Simulation summary

Calculations on Hf$_2$Ti$_3$N$_5$ (space group R$\bar{3}$m, #166) (+0.8% [0001] uniaxial strain) with PET-OMat-S (machine-learned potential) yield an E(ε) − E(0) of 0.692 meV/atom and a uniaxial stress (tension positive) of 2.638 GPa. With PBEsol, we obtain for Rb2ClBr (space group P4/mmm) (-1.5% biaxial strain in the (001) plane) an E(ε) − E(0) of 2.185 meV/atom and a ⟨σ$_∥$⟩ (tension positive) of -0.734 GPa. With PBE, we obtain for wurtzite InN (space group P63mc) (-2% biaxial strain in the (10-10) plane) an E(ε) − E(0) of 8.598 meV/atom and a ⟨σ$_∥$⟩ (tension positive) of -4.225 GPa. With PBEsol, we obtain for t-HfO$_2$ (+2% [001] uniaxial strain) an E(ε) − E(0) of 3.800 meV/atom and a uniaxial stress (tension positive) of 5.814 GPa. With PBE, we obtain for YSc2In2N5 (space group R-3m) (-1% biaxial strain in the (0001) plane) an E(ε) − E(0) of 3.309 meV/atom and a ⟨σ$_∥$⟩ (tension positive) of -4.142 GPa. With MACE-MPA-0 (machine-learned potential), we obtain for HfVO$_4$ (space group P2$_1$/c, #14) (+1.6% [010] uniaxial strain) an E(ε) − E(0) of 1.312 meV/atom and a uniaxial stress (tension positive) of 2.306 GPa. With PBEsol, we obtain for pyrochlore Cd$_2$Sb$_2$O$_7$ (+2% [001] uniaxial strain) an E(ε) − E(0) of 3.099 meV/atom and a uniaxial stress (tension positive) of 4.175 GPa. With LDA, we obtain for Cd$_3$HgSe$_2$Te$_2$ (space group Pmm2, #25) (-1% equibiaxial strain in (001)) an E(ε) − E(0) of 0.878 meV/atom and a ⟨σ$_∥$⟩ (tension positive) of -0.435 GPa. With MACE-MPA-0 (machine-learned potential), we obtain for WMo$_2$N$_3$ (space group P$\bar{3}$m1, #164) (-3% strain along [1$\bar{1}$00], no Poisson relaxation) an E(ε) − E(0) of 22.00 meV/atom and a uniaxial stress (tension positive) of -24.85 GPa. Calculations on Ni-diopside (CaNiSi$_2$O$_6$) (-1% [001] uniaxial strain) with rigid-ion Morse (force field) yield an E(ε) − E(0) of 0.596 meV/atom and a uniaxial stress (tension positive) of -1.714 GPa. Calculations on HfZr$_2$VN$_4$ (space group P4mm, #99) (-1% equibiaxial strain in (001)) with MACE-MPA-0 (machine-learned potential) yield an E(ε) − E(0) of 3.677 meV/atom and a ⟨σ$_∥$⟩ (tension positive) of -5.236 GPa. Calculations on HfSnO$_4$ (space group Cmmm, #65) (under +3% shear between [010] and [001]) with PBEsol yield an E(ε) − E(0) of 3.193 meV/atom and a τ of 2.766 GPa.